{"compound": "Ba2H2Br3Cl", "space_group": "Pm, #6", "method": "PET-OMat-S (machine-learned potential)", "atomic volume [Å3/atom]": 29}
{"compound": "CdZn3Se2STe", "space_group": "Cm", "method": "r2SCAN", "atomic volume [Å3/atom]": 25}
{"compound": "TaNi", "space_group": "Cmcm, #63", "method": "r²SCAN+rVV10", "atomic volume [Å3/atom]": 14}
{"compound": "SbRh3", "space_group": "Pm-3m", "system": "-1.2% biaxial strain in the (001) plane", "method": "SCAN", "atomic volume [Å3/atom]": 15}